First-principles data

formula; symmetry; case; method; remark; result
(101) face of alpha-cristobalite SiO₂ carrying 4.9 hydroxyls per square nanometre as single silanols; -; "surface O atom (bonded to Si, and to W of the adsorbate; 0.3 Å below the adsorbate-free surface's top heavy atom) beside the adsorbed product of the step O-WCl4* + BEt3 → O-WEtCl3* + BEt2Cl (earlier: WCl5 binds at O-H and loses Cl as HCl), at a coverage of 0.61/nm²"; r²SCAN on r²SCAN+rVV10 geometries; the product may have lower forms; "ground-state QTAIM charge of O -1.29 e; QTAIM charge of O in the presence of the core hole, including the hole's charge -0.80 e"
Ti(0001) with 3.4×10¹⁴ cm⁻² I adsorbed on the terrace; -; etch step *TiI2 + *I → TiI3(g) (the Ti is an adatom, and takes I from the terrace), 1.19 nm² surface cell; r²SCAN+rVV10; "not checked against measurements; r2SCAN+rVV10's magnetism here may be an artefact; the open-shell product is less sure"; "net reaction energy after product desorption 5.68 eV; E_des of the product from its lowest-energy adsorbed state found 5.62 eV"
amorphous SiOCN with 11% H (modelled as Si40O40N18C10H14); -; reaction Si-O + CH3OH → Si-OCH3 + H-O of one molecule with one Si-O bond, at one 1.64 Å bond picked as typical, with the attacked Si bonded to 2 O and 2 C, and the leaving O to 2 Si at an angle of 120° to the bond, before the molecule comes; r²SCAN+rVV10; the glass is a bond-switching model; "partial charge of the attacked silicon from Bader analysis 2.98 e; atoms-in-molecules (AIM) net charge of the leaving oxygen -1.63 e"
3C-SiC; F-43m; Cr on Si's site, 3C polytype, charge 0, spin 1, about Td symmetry, nucleus: Si with 4 C at 1.89 Å, 4.36 Å from the atom with the most spin, mean of 6 alike; HSE06; the isotropic part lacks core polarization; "²⁹Si HFC Axx (principal value of smallest magnitude) -0.24 MHz; ²⁹Si principal hyperfine coupling constant (intermediate in magnitude) -0.27 MHz; largest-magnitude principal value of the ²⁹Si hyperfine tensor -0.89 MHz"
partially F-exchanged GaN(101̄0) (6.1 NH₂ per nm² replaced by F), originally with one NH₂ on each top Ga and one H on each top N; -; reaction NH2(surface) + HF(g) → F(surface) + NH3(g), 0.99 nm² surface cell; RPBE//r²SCAN+rVV10; not checked against measurements; "average ΔE of reaction over the coverage range from zero to the present coverage -0.84 eV; mean reaction energy between 4.1 nm⁻² and this coverage -0.54 eV"
initially clean InP(110) after adsorption of 12.2 Br atoms per nm²; -; removal of one surface atom as InBr3(g), 1.47 nm² surface cell; r²SCAN+rVV10; "not checked against measurements; a rebuilt layer, which a real surface needn't reach; an upper bound"; energy required for removal at the least strongly held site found, any ligands being taken from the surface 1.82 eV
amorphous indium zinc oxide with an atomic In:Zn ratio of 2:1; -; "O atom (bonded to 3 In and 1 Zn; 2.79 Å from the defect) at an O vacancy (charge +2; the missing O was bonded to 4 In; nearest metals In at 2.1 Å, In at 2.3 Å, In at 2.5 Å, In at 2.6 Å and In at 3.3 Å)"; LAK on r²SCAN geometries; "such values missed their lab check; a learned potential made the glass"; oxygen-17 quadrupolar coupling C_Q 2.84 MHz
Si₃H₈* → SiH₃SiH₂* + SiH₃* on Co/Si-terminated CoSi(100) with 13.7 Si/nm² preadsorbed; -; surface cell area 1.17 nm²; harmonic transition-state theory on r²SCAN+rVV10//rev-vdW-DF2; "the same calculation in rev-vdW-DF2 missed its lab check on clean surfaces' barriers; the slab's lower magnetic state isn't used"; "log10 of the rate constant of the forward reaction in s⁻¹ at 200 °C 2.6; log10 of the rate constant of the forward reaction in s⁻¹ at 300 °C 4.3; log10 of the rate constant of the forward reaction in s⁻¹ at 400 °C 5.5; common logarithm of the rate constant of the back reaction in s⁻¹ per site, at 300 °C and unit coverages -6.8; log₁₀ of the surface reaction probability per collision from the gas phase at 300 °C -7.7"
initially bare Si(111), with adatoms and rest atoms (2×2), after adsorbing 3.9 Br per nm²; -; reaction HBr(g) → Br(surface) + 1/2 H2(g), 1.53 nm² cell; HSE06//r²SCAN+rVV10; r2SCAN+rVV10 missed its lab check on metals; average ΔE of reaction over the coverage range from zero to the present coverage -1.76 eV
O vacancy near the o-HfO₂(100)/a-Al₂O₃ interface; -; distance to interface 2 = 1.0 Å, in a-Al₂O₃, nearest neighbors 2 × Al, 1 × Hf; HISS; "one site in one model; shallow levels aren't counted; a lower structure may be missing"; "favoured charge state with the Fermi level at the valence band edge of orthorhombic HfO₂ 2 e; q_stable at EF = E_CBM of orthorhombic HfO₂ 0.00 e"
reaction intermediate of RuF₅ + SiH₂I₂ → RuF₄I + SiH₂FI (ligand exchange, gas phase); -; quartet, reactive bonds: old Ru-F and new Si-F only; PBE0-D3(BJ)//ωB97X-D3(BJ); not checked against measurements; relative enthalpy at 298 K (vs. separated reactants) -62.5 kJ/mol
non-crystalline sp² BN; -; reaction B-N + HBr → B-Br + H-N of one molecule with one B-N bond, one bond chosen as representative, 1.48 Å long, coordination 3 N at the attacked B and 3 B at the leaving N, angles to the bond at that N 105° and 108°; PBE0-D3(BJ) on r²SCAN+rVV10 geometries; "not checked against measurements; the glass is a bond-switching model"; encounter complex energy relative to the infinitely separated molecule and glass -0.05 eV
Al(dmap) adsorbed on Al/Cu-terminated η2-CuAl(001) (axes b < c < a); -; dmap: 1-dimethylamino-2-propoxide; rev-vdW-DF2; -; "internal Al-N bond length of the adsorbate 2.09 Å; d_max(C-N) within the adsorbate 1.49 Å"
(Mg, Ti)-codoped w-GaN with Mg on 16.7% and Ti on 16.7% of cation sites; -; (0001) layer under equibiaxial strain of 0%, one Ga₃₂Mg₈Ti₈N₄₈ special quasi-random cell, domain-wall-free polarity inversion through the h-BN-like layered structure; r²SCAN+rVV10; "this method missed its lab check; real films switch at far lower fields"; "intrinsic coercive field from the maximum slope of the switching path, forward 28.5 MV/cm; Ec,int from the path's maximum slope, backward direction 28.6 MV/cm"
single Pd atom adsorbed on clean TaC(100); -; -; RPBE; the same calculation in r2SCAN+rVV10 missed its lab check on metal adatoms; adsorption energy relative to the free atom (negative = bound) -2.668 eV
CuAu-I ordered In₀.₅Ga₀.₅As; -; Ta-for-Ga substitution (Ta(Ga)), spin magnetic moments of 0 and 1 μB in charge states +2 and +1, respectively; DD-r²SCAN; -; "mass-weighted structural difference ΔQ = (Σ mi ΔR_i²)^½ between charge states +2 and +1 1.48 amu^½ Å; maximum atomic displacement between charge states +2 and +1 0.05 Å"
GaAs; -; C–Si defect pair (C(As)–Si(Ga)), lowest-energy configuration for each charge state; r²SCAN; -; "relaxation volume ΔV_rel of the 0 charge state -32.3 Å3; slope of the defect formation energy versus biaxial strain in the (001) plane (tensile positive) for charge state 0 167 meV/%; strain derivative of the defect formation energy for uniaxial stress along [110] (tensile strain positive), charge state 0, minimum over defect orientations 77 meV/%; highest slope of formation energy vs. tensile strain among defect orientations, uniaxial stress along [110], charge 0 87 meV/%"
amorphous In-Ga-Zn oxide (In:Ga:Zn = 2:1:3); -; 12 Ga atoms, defect-free, quenched sample 6; r²SCAN; "such values missed their lab check; a learned potential made the glass"; "mean absolute C_Q(⁷¹Ga) (all sites) 15.1 MHz; average absolute ⁷¹Ga NQCC (C_Q) across the 8 sites bonded to 4 O atoms 15.4 MHz; average absolute ⁷¹Ga NQCC (C_Q) across the 4 sites bonded to 5 O atoms 14.4 MHz"
polar orthorhombic (Pca21) HfO2 with Ca on 6.25% of the cation sites and compensating vacancies on 3.12% of the O sites; -; (001) film at +2% biaxial strain, one quasi-random Hf30Ca2O62 cell, uniform polarization reversal with the polar and spacer layers swapping roles; r²SCAN+rVV10; "this method missed its lab check; real films switch at far lower fields"; "intrinsic coercive field from the maximum slope of the switching path, forward 14.8 MV/cm; Ec,int from the path's maximum slope, backward direction 15.6 MV/cm"
regular Si-O bond near the interface of SiO₂ on Si₀.₅Ge₀.₅(001) strained to Si; -; 0.6 Å into the Si0.5Ge0.5 from interface 1, total charge 0, reaction: Si-O + NH3 → Si-NH2 + H-O; HSE06; "one path at one site in one model; the bonds that change differ from those named; not checked against measurements"; "forward reaction barrier 1.68 eV; reverse barrier 0.25 eV; energy of reaction (final minus initial state) 1.43 eV"
CH₂CHCHCH₂* dissociation to CH₂CHCCH₂* + H* on O/Rh(211) with 5.6 O atoms/nm²; -; surface cell area 1.07 nm²; rev-vdW-DF2; "this method missed its lab check on clean surfaces' barriers; the layer rearranges into a higher form than its reference, and a lower one may exist; the search may have missed a lower arrangement of the layer"; "transition-state energy relative to the adsorbed reactant 1.13 eV; activation energy of the reverse reaction from the separately adsorbed products 0.60 eV; transition-state destabilisation relative to the clean surface, both energies referenced to the gas (positive = less stable) 0.80 eV"
gaseous LaH(NMe2)2; -; name: bis(dimethylamido)hydridolanthanum; binary-encounter-Bethe (BEB) theory on G0W0 levels//ωB97X-D3(BJ); not checked against measurements; "peak value of the total electron ionisation cross-section Q_ion 25.0 Å²; incident electron energy at maximum ionization cross section 68 eV"
clean (1̄11) surface of HfO₂ in the monoclinic phase; -; band of the umbrella of CH3 bonded to Si (3 modes per cell) at the reacting site after the step SiMe3Cl → SiMe3* + Cl*, cell area 1.3 nm²; r²SCAN+rVV10; "such values missed their lab check in r2SCAN+rVV10; the product may have lower forms"; "harmonic vibrational frequency of the band's lowest mode 1256 1/cm; highest harmonic frequency in the band 1272 1/cm; harmonic frequency (E ⊥ surface) 1268 1/cm; IR frequency in the harmonic approximation, with the E-field along the surface 1261 1/cm"
layered hexagonal (held flat) GaN with Zn on 8.33% of the cation sites and Ge on 8.33% of the cation sites; -; stress-free, one quasi-random Ga40Zn4Ge4N48 cell; PBEsol; not checked against measurements; "unit-cell parameter a 3.309 Å; c-axis lattice parameter 4.716 Å"